Calculations on Na5VWSe8 (space group No. 5) with r²SCAN+rVV10 yield a magnetic moment of 0.00 μB/atom. With G0W0 from r²SCAN, we obtain for ordered PbZr0.75Ti0.25O3 (space group No. 107) a computed band gap by G0W0 of 3.79 eV. With r²SCAN+rVV10, we obtain for the Ti5Ru8Sn3(1 0 0) surface (space group No. 221) (remark: may be polar) a surface energy of 2.92 J/m2. Calculations on the InGaI3(2 1 0) surface (space group No. 14) with r²SCAN+rVV10 yield a surface energy of 0.18 J/m2. Calculations on the Mg8IrAu7Sn8(1 1 0) surface (space group No. 216) with RPBE yield an adsorption energy of H by RPBE of -0.45 eV, an adsorption energy of S by RPBE of -1.00 eV and an adsorption energy of H less that of S by RPBE of 0.56 eV. Calculations on the Pd3Ga(0001) surface (space group No. 194) with DFT-r2SCAN yield a surface energy of 1.40 J/m2. Calculations on LiGa2PN4 (space group No. 82) with DFT-HSE06 yield a magnetic moment of 0.00 μB/atom. Calculations on the InVI3(0 1 0) surface (space group No. 63) (against: Si) with HSE06, as a correction to r²SCAN+rVV10 yield an ionisation energy by HSE06 of 5.14 eV and an electron affinity by HSE06 of 2.53 eV. With r²SCAN+rVV10, we obtain for Lu2Zr3S9 (space group No. 166) a computed least direct gap of 1.68 eV. With DFT-HSE06, we obtain for TlAg15Mg8Ge8Se32 (space group No. 81) a computed band gap with spin-orbit coupling of 0.95 eV, a density of 5.02 g/cm³ and an energy above competing phases of 13 meV/atom. Calculations on Ti2BN (space group No. 47) with revTPSS yield a density of 5.01 g/cm³ and a states at Fermi level of 0.39 per eV per atom. With r²SCAN, against HSE06's band edges, we obtain for O vacancy in Y2Zr5O13 (space group P-1) a O vacancy's donor level below the conduction-band bottom of 1.14 eV and a defect's deepest level, from the nearer band edge of 1.14 eV. With DFT-r2SCAN, we obtain for CoIr2 (space group R-3m) a bulk modulus of 313 GPa. Calculations on the CsPt3O6(0 0 1) surface (space group No. 63) with DFT-r2SCAN yield a surface energy of 0.29 J/m2. With DFT-r2SCAN, we obtain for KAuTe (space group No. 194) a shear modulus of 16 GPa and a Young's modulus of 42 GPa. Calculations on CsTi4O8 (space group No. 12) with DFT-r2SCAN yield a bulk modulus of 66 GPa. In the lab, BiOF (P4/nmm) shows a band gap of 3.4 eV. Calculations on zavaritskite (bismuth oxyfluoride) with r²SCAN+D4 yield a computed band gap of 3.79 eV. Calculations on KCuZrTeSe2 (space group No. 12) with DFT-r2SCAN yield a magnetic moment of 0.00 μB/atom. Calculations on KSr2Y2Ge2O8(AsO4) (space group No. 11) with DFT-HSE06 yield a computed least direct gap of 4.76 eV, a computed band gap with spin-orbit coupling of 4.76 eV, a density of 4.19 g/cm³ and an energy above competing phases of 120 meV/atom. Calculations on ordered K1.5Li2.5Bi (space group No. 164) with r²SCAN+rVV10 (remark: the magnetic order is undecided) yield a magnetic moment of 0.06 μB/atom. With r²SCAN+rVV10, we obtain for the Ag2SnCl6(01-15) surface (space group No. 148) a surface energy of 0.22 J/m2. With DFT-HSE06, we obtain for KAgV2F12 (space group No. 148) a computed least direct gap of 3.16 eV. With DFT-r2SCAN, we obtain for the Pd2AuAl(1 0 4) surface (space group No. 129) an adsorption energy of F by r2SCAN of -1.24 eV. With DFT-r2SCAN, we obtain for W5Mo4Re3Si24 (space group No. 12) a computed band gap of 0.00 eV. With r²SCAN+U+rVV10, we obtain for V2W3O14 (space group No. 166) a magnetic moment of 0.00 μB/atom. Calculations on Sn3Ta5O15 (space group Pc) with DFT-r2SCAN yield a density of 7.76 g/cm³, an energy above competing phases of 98 meV/atom, a cohesive energy of 6.59 eV/atom and a states at Fermi level of 0.13 per eV per atom. Calculations on Li2LuSiN3 (space group No. 12) with DFT-r2SCAN yield a volume of 11.0 Å³/atom. Calculations on the (111) surface of ScSiSb (space group P4/nmm) with DFT-r2SCAN yield a surface energy of 0.60 J/m2. With DFT-r2SCAN, we obtain for the Sc5Hf6N12(0001) surface (space group No. 164) (remark: on (0001), O nearest to Hf, H to N) a barrier to splitting gaseous H2O in r2SCAN of 0.09 eV, a barrier to splitting adsorbed H2O in r2SCAN of 0.46 eV and a transition-state energy for splitting H2O in r2SCAN of 0.09 eV. Calculations on Ba20Bi3Sc8O28 (space group No. 123) with DFT-r2SCAN (remark: the magnetic order is undecided) yield a magnetic moment of 0.02 μB/atom. With DFT-r2SCAN, we obtain for Rb2Ti6O6N3 (space group No. 162) a volume of 12.4 Å³/atom. With DFT-r2SCAN, we obtain for Zr9C2N4 (space group P-3c1) a magnetic moment of 0.04 μB/atom.